{"formula": "copper indium ditelluride (CuInTe2)", "sg": "I-42d", "xc": "rVV10", "elastic constant C33 [GPa]": 57.5, "elastic constant C44 [GPa]": 24.7, "elastic constant C66 [GPa]": 25.3}
{"formula": "GdB6", "sg": "Pm-3m", "xc": "optB86b-vdW", "elastic constant C33 [GPa]": 465, "elastic constant C44 [GPa]": 51.0, "elastic constant C66 [GPa]": 51.0, "observed": "C44 42 GPa (single crystal, 200 K, ultrasonic)"}